Computed values

We ran r²SCAN on Y7ScO4 in C2 and found that its mean distance from Sc to its 3 nearest neighbours is 2.266 Å and its mean distance from Y to its 3 nearest neighbours is 2.416 Å.